First-principles data

Formula, Symmetry, System, Theory, Calculated band gap [eV], measured
CrCd4In7Sn4As16, I-4, -, HSE06, 0.00, -
monoclinic gallium sesquioxide, -, -, HSE06, 4.24, band gap 4.9 eV (direct)
MoSiO5, C2/c, -, HSE06, 3.70, -
CdSr23Ba8O32, No. 123, ISPIN = 1, PBE0, 4.44, -